With r2SCAN+rVV10, we obtain for a neutral H interstitial in Cu3PS4 (Pmn21) (32-atom cell) (remark: doubtful: the moment doesn't fit the electron count, so bands are partly filled on this k-mesh) a net spin magnetic moment per cell of 0.852 Bohr magnetons and a maximum local spin moment of 0.135 Bohr magnetons.